Simulation summary

Crystal; Symmetry; Case; Theory; Remark; Result; expt.
monoclinic In2S3(100) slab; P2_1/m, #11; 12.4 Å thin film; HSE06; -; electron affinity χ 5.62 eV; -
Mo2SSe2Te; -; 2D slab; PBEsol; doubtful; electron affinity χ 3.54 eV; -
anatase (TiO2); -; hydrogen-on-oxygen substitution (H_O), x_H = 5%; HSE06; -; "theoretical largest eigenvalue gap in the neighborhood of the Fermi level 3.561 eV; theoretical E_LUMO − E_HOMO 0.000 eV"; undoped TiO2 (anatase, I41/amd): band gap 3.2 eV
monoclinic LaYNi2Ge4; C2, #5; antimony-on-germanium substitution (Sb_Ge) (site 1 of 4), 1 in every 16 substituted; r2SCAN+rVV10; -; substitutional energy 0.40 eV; -
hexagonal FeCoPt(11-20) slab; P-6m2, #187; 4.1 Å thin film; r2SCAN; -; "mean nearest-neighbour distance 2.457 Å; separation of the film's two opposite outermost atomic planes 2.142 Å; shortest interatomic distance d_min 2.379 Å"; -
trigonal Ta2CrC3; P-3m1, #164; hafnium-on-chromium substitution (Hf_Cr), 1 in every 8 substituted; r2SCAN+rVV10; -; "DOS within ~0.4 eV of EF 0.264 states/eV per atom; spin polarization ratio near the Fermi energy 4.06 %; total magnetic moment per cell 16.86 Bohr magnetons; highest spin magnetic moment among all atomic sites 2.392 Bohr magnetons"; -
ZrSnTe4; P2/m; sheet, 1 layer; r2SCAN+D3(BJ)-ATM; -; E_form -0.49 eV/atom; -
tetragonal Pd2AuAl; P4/mmm, #123; lithium-on-palladium substitution (Li_Pd), 1 in every 16 substituted; r2SCAN; -; "a 2.936 Å; unit cell dimension c 7.009 Å; mean distance between the dopant and its 13 nearest neighbours 2.839 Å; volume change per atom -0.062 %"; -
tetragonal Ga8PAs7; I-42m, #121; germanium-on-gallium substitution (Ge_Ga) (next to 3 As and 1 P), 1 in every 16 substituted; r2SCAN; -; "theoretical largest eigenvalue gap in the neighborhood of the Fermi level 0.671 eV; theoretical E_LUMO − E_HOMO 0.000 eV"; -
orthorhombic CuZnAs; Cmc2_1, #36; -; MS1; -; DOS within ~0.4 eV of EF 0.109 states/eV per atom; -
rhombohedral MgAg3Ga3; R-3, #148; neutral silver vacancy (V_Ag), 28-atom supercell, elemental reference states; r2SCAN; -; formation energy E_f 0.38 eV; -
Mg2Ir5CuB2; P4/mbm; Pt substituting for Ir (4-fold site), 1 in 20; r2SCAN; doubtful; DOS within ~0.4 eV of EF 0.412 states/eV per atom; -
monoclinic RbCl2F; Cm, #8; -; GAM; doubtful: it includes the strain energy of another functional's geometry; E_form -1.34 eV/atom; -
monoclinic Pt2Pd3Zn2(100) slab; C2/m, #12; 13.1 Å thin film; MACE-MPA-0 (machine-learned potential); -; specific surface energy 1.55 J/m2; -
tetragonal InGa5As6; P-4m2, #115; zinc-on-gallium substitution (Zn_Ga) (site 3 of 3), 1 in every 20 substituted; LDA; doubtful: it includes the strain energy of another functional's geometry; substitutional energy 0.59 eV; -
trigonal NbSn4S8Se2; P-3m1, #164; bromine-on-selenium substitution (Br_Se), 1 in every 6 substituted; r2SCAN+D3(BJ); -; "a 3.652 Å; unit cell dimension c 29.95 Å; mean distance between the dopant and its 3 nearest neighbours 2.860 Å; volume change per atom 0.680 %"; -